Calculated properties

(0001) surface of β-Si3N4 terminated by NH2 (6.0 nm⁻²) and NH (6.0 nm⁻²), etch step (*N)2(*NH)SiF + HF(g) + H2O(g) → (*N)2SiF2···*NH2 + H2O(g) (HF adding across the Si-N back bond (to *NH), with H2O as the proton's relay; biaxially strained by -2%), 1.44 nm² cell; r²SCAN+rVV10 (remark: not checked against measurements); co-adsorption energy of the two reactant molecules (negative if bound): -1.38 eV